DFT results

| compound | system | functional | remark | initial-state part of the O 1s shift (relative to O bonded to 2 O in gaseous O3) [eV] |
|---|---|---|---|---|
| low-cristobalite SiO$_{2}$ (101) facet terminated by single silanols at 4.9/nm² | O atom (in C9H17N2O3Ti; bonded to 2 O) of the adsorbed product of the step O-Ti(C5H5)(NMe2)2* + O3 → O-Ti(NMe2)2(C5H5O3)* (earlier: TiCp(NMe2)3 binds at O-H and loses NMe2 as HNMe2), coverage 0.61 per nm² | r2SCAN ΔSCF on r2SCAN+rVV10 geometries | not checked against measurements; the product may have lower forms | -4.52 |